Computed values

WOF4 in I4 by rVV10 (remark: without LO-TO splitting) -> highest Γ-point phonon frequency 852 cm^-1
ScRhZn2 in #139 by PET-OMat-S (machine-learned potential) -> G_VRH 40.65 GPa, polycrystalline Young's modulus (Hill) 109.0 GPa, C11 148.9 GPa, C12 121.7 GPa, C13 85.77 GPa, C33 144.8 GPa
NiB4 in #166 by LDA -> V/N 7.1 Å^3/atom
L12 VPt3, under uniaxial strain of -3% in the [001] direction by PBEsol -> average DOS within approximately ±0.2 eV of the Fermi level 1.060 states/eV per atom, avg. Fermi velocity vF 2.531 10⁵ m/s, spin polarisation in the vicinity of the Fermi level 73.76 %, highest spin moment of any atom 1.411 μ_B, elastic strain energy 10.44 meV per atom, axial stress under uniaxial loading (tensile positive) -7.459 GPa [observed: unstrained VPt3 (phase not stated): ordered moment = 1 μB (for V, 1.7 K, atomically ordered)]
Nb3Pt2 in #139 by PET-OMat-S (machine-learned potential) -> B0 208 GPa
ordered Ga0.5Al0.5P0.75Sb0.25 in #160 by HLE17 -> me* 0.14 m_0
Sn3SiO8 in P-4m2, at 2.5 GPa by r2SCAN+SOC -> V/N 12.2 Å^3/atom
LuAl3O6 in #146 by PBEsol -> mh* (harmonic average over directions) 2.368 m_0, G_VRH 107.5 GPa, polycrystalline Young's modulus (Hill) 273.4 GPa, C11 386.9 GPa, C12 167.6 GPa, C13 101.8 GPa